{"formula": "(100)-oriented NiCuSrP2 surface", "sg": "I-4m2, #119", "case": "film 10.0 angstroms in thickness", "xc": "PBEsol", "WF [eV]": 3.5}
{"formula": "LuLaCs2S4", "sg": "P-3m1, #164", "case": "neutral O in an interstitial position, 32 atoms per supercell, pure elements as reference", "xc": "MACE-MPA-0 (machine-learned potential)", "formation enthalpy [eV]": -1.1}
{"formula": "L12 Pt3Sn", "sg": "Pm-3m", "case": "(311) surface, 6.0 Å film", "xc": "LDA", "density of states within about 0.2 eV of the Fermi energy [states/eV per atom]": 0.688}
{"formula": "zirconium pyrophosphate (ZrP2O7)", "sg": "Pnnm, #58", "case": "(001) surface, film 8.2 angstroms in thickness", "xc": "HSE06", "calculated E_g [eV]": 3.4}